Computed values

V at the coincidence boundary between Cu (111) and Ru (0001), areal solute density 1/0.72 nm⁻², commensurate 13:12 surface cells, θ = 16.1°, ε(Ru) = -2.7%, -2.7% | r²SCAN (remark: not checked against measurements; an idealized interface, with no sites tried inside the Ru; the conductor would break within itself first) | free-surface segregation energy of a solute from a substitutional site in bulk Cu to the Cu fracture surface (negative if bound): -0.03 eV
Ti at the coincidence interface of Cu(111) with two sheets of 2H-MoS2, areal solute density 1/1.04 nm⁻², commensurate 19:12 surface cells, θ = 6.6°, ε(MoS<sub>2</sub>) = -0.2%, -0.2% | r2SCAN+rVV10 (remark: not checked against measurements; an idealized interface, with no sites tried inside the MoS2; includes a transfer of charge that parted faces wouldn't have) | solute free-surface segregation energy, MoS<sub>2</sub> fracture surface vs bulk Cu substitutional site (negative if favourable): 2.40 eV